First-principles data

[LDA] Hf0.5Zr0.5O2:Lu (18.8 cat%) in the monoclinic P21/c phase with compensating V_O on 4.69% of sites, stress-free, one quasi-random Hf13Zr13Lu6O61 cell (remark: not checked against measurements; the monoclinic phase is strongly distorted): shortest pseudocubic lattice parameter = 5.128 angstrom, median of the three pseudocubic lattice parameters = 5.139 angstrom, longest pseudocubic axis = 5.260 angstrom
[r²SCAN] amorphous InGaZnO4 of low density (5.53 g/cm³), O atom (neighbours Ga at 1.83 Å (which has 4 O), Zn at 1.91 Å (3 O), Zn at 1.91 Å (4 O); 2.93 Å from the defect) at an O vacancy holding two H (charge +1; as two H on metals; the missing O was bonded to 1 Ga and 2 Zn; nearest metals Zn at 1.8 Å, Ga at 2.2 Å, Zn at 2.5 Å, Zn at 3.3 Å and Ga at 3.7 Å) (remark: a learned potential made the glass; the structure isn't a minimum in HSE06; this form is never the stable one in HSE06): s-orbital spin population in the atom's PAW sphere = 0.001 electrons, p component of the local spin magnetization in the PAW sphere = 0.067 electrons
[r2SCAN with semicore states] amorphous 2:2:1 indium-gallium-zinc oxide, O atom (bonded to 2 Ga and 1 Zn at 1.84 to 1.95 Å), defect-free, quenched sample 7 (remark: such values missed their lab check; a learned potential made the glass): ¹⁷O quadrupole coupling C_Q (eQV_zz/h) = 6.01 MHz
[HSE] beta-Si3N4 (space group #176), C_Si–P_Si center, charge 0, spin 1/2, about C1 symmetry, nucleus: P with 4 N at 1.54 to 1.69 Å, part of the defect, 3.36 Å from the atom with the most spin: Voronoi spin population of the atom = 0.005 electrons, integrated p spin density inside the atomic PAW sphere = 0.001 electrons, d-orbital spin population in the atom's PAW sphere = 0.003 electrons
[HSE06 on r2SCAN+rVV10 geometries] slab model of the orthorhombic Pca21 ZrO2 (010) surface (free-standing, 4 cation layers), polar axis c, with 2 H2O taken up on each face per 27 Å² cell (remark: not checked against measurements; it may have no barrier to the lower form; sensitive to the arrangement of H; only metastable; the k-mesh can miss a band edge): ionisation energy (mean of both faces) = 8.14 eV, EA (average of both surfaces) = 2.39 eV, calculated band gap E_g (counting any surface states) = 5.75 eV
[GGA-PBEsol] monoclinic (P21/c) Hf0.5Zr0.5O2 with Y on 6.25% of the cation sites and Ta on 6.25% of the cation sites, clamped to the polar phase's (001) plane at -2% biaxial strain, in its own lowest orientation, one quasi-random Hf14Zr14Y2Ta2O64 cell (remark: not checked against measurements): mean strain-clamped static permittivity, electronic plus ionic = 18.8, static κ normal to the film at fixed strain, long axis out-of-plane, 2-fold axis in-plane = 15.9, mean high-frequency relative permittivity = 5.18, ε_min^S (static, smallest principal value) = 15.6, intermediate principal static κ at fixed strain = 19.9, maximum principal value of the clamped static dielectric tensor (constant strain) = 20.9
[ωB97M-V//ωB97X-D3(BJ)] dissociative electron attachment to gas-phase CH2FCF3 yielding F⁻ and CF3CH2, parent molecule: 1,1,1,2-tetrafluoroethane (remark: not checked against measurements): thermodynamic threshold (T = 0 K) = 1.39 eV
[PBE0-D3(BJ)] gas-phase reaction In(thd) → In + thd, thd: 2,2,6,6-tetramethyl-3,5-heptanedionato: d(In-O) to the leaving ligand in the reactant = 2.225 angstrom, sum of Wiberg-Mayer bond orders to the leaving ligand = 0.86, sum of Bader atomic charges over the leaving ligand in the reactant = -0.75 e, electronic bond dissociation energy without fragment relaxation = 443 kJ/mol
[DD-RSH-CAM] cristobalite-like GeSe2 (space group I-42d), O on Se's site (remark: the carriers may be the host's own): (0/2-) level relative to the valence band maximum = 2.55 eV, (0/2-) level's depth below the conduction band minimum = 0.33 eV
[r²SCAN] amorphous 1:4:1 indium-gallium-zinc oxide, O atom (neighbours Ga at 1.88 Å (which has 4 O), Ga at 2.05 Å (5 O), In at 2.16 Å (4 O), Ga at 2.33 Å (6 O); 3.24 Å from the defect) at an O vacancy (charge +1; the missing O was bonded to 1 In, 1 Ga and 1 Zn; nearest metals In at 2.0 Å, Ga at 2.1 Å, Zn at 2.2 Å, Ga at 3.3 Å and Ga at 3.7 Å) (remark: not checked against measurements; a learned potential made the glass; this form is never the stable one in HSE06): one-third of the trace of the ¹⁷O hyperfine tensor = -73.0 MHz, smallest-magnitude principal value of the ¹⁷O hyperfine tensor = -61.0 MHz, principal value of A(¹⁷O) with the second-largest magnitude = -61.0 MHz, ¹⁷O hyperfine principal value (largest in magnitude) = -97.0 MHz
[r²SCAN] amorphous In-Ga mixed oxide with a molar In-to-Ga ratio of 1:1, O atom (bonded to 2 In and 1 Ga at 1.82 to 2.22 Å), defect-free, quenched sample 2 (remark: such values missed their lab check; a learned potential made the glass): ¹⁷O quadrupole coupling C_Q (eQV_zz/h) = 4.89 MHz, EFG asymmetry parameter η = 0.48
[HSE06 + Boltzmann transport with a constant mean free path] PtTe (space group #166), r2SCAN structure (remark: not checked against measurements; without dispersion, so weakly bound layers or chains may lie too far apart): transverse ordinary magnetoresistance Δρ/ρ_0 (three-axis mean, B × mean free path = 100 T·nm) = 0.70 %, transverse ordinary magnetoresistance Δρ/ρ_0 (three-axis mean, B × mean free path = 1000 T·nm) = 24 %, longitudinal orbital MR ratio [ρ(B) − ρ(0)]/ρ(0) at Bℓ = 100 T nm, three-axis mean = 0.53 %, longitudinal orbital MR ratio [ρ(B) − ρ(0)]/ρ(0) at Bℓ = 1000 T nm, three-axis mean = 22 %
[RPBE//rev-vdW-DF2] the reaction Ni(tmeda)Cl2* → Ni(CH3N(CH3)CH2CHN(CH3)CH3)Cl2* + H* on Al/Ni-terminated NiAl(110) precovered with 12.2 Al per nm², 1.64 nm² cell, tmeda: tetramethylethylenediamine (remark: an adsorbed state may be short-lived; it may split as it lands; the surface itself rearranges; only an estimate, as no saddle converged; may be bound too weakly, as this method favours another spin): activation energy from the adsorbed reactant = 1.16 eV
[r²SCAN] wurtzite AlN, B_i, in the lowest form on its migration path (remark: not checked against measurements): algebraically smallest eigenvalue of P_ij, the elastic dipole tensor, in the +3 charge state with E_F at the valence-band edge (positive if the crystal expands) = -0.4 eV, intermediate principal value of the elastic dipole tensor (positive = expansive) for charge state +3, Fermi level at the VBM = -0.4 eV, elastic dipole tensor, max. principal value (q = +3, E_F at VBM, > 0 for expansion) = 32.5 eV
[B3LYP-D4/C-PCM] the first intermediate in the aqueous cleavage of the Ge-O bond of GeF3-OSiH3 (a cluster model of SiGe's oxide) by H3PO4, 3 further explicit waters, etchant at 1 mol/L, associative path; at this point: adduct: length of the Ge–O bond to the leaving group = 1.762 angstrom
[r2SCAN with semicore states] amorphous In-Zn oxide (In:Zn = 1:5), Zn atom (bonded to 5 O at 2.02 to 2.28 Å), defect-free, quenched sample 2 (remark: such values missed their lab check; a learned potential made the glass): nuclear quadrupole coupling constant C_Q of ⁶⁷Zn = 17.7 MHz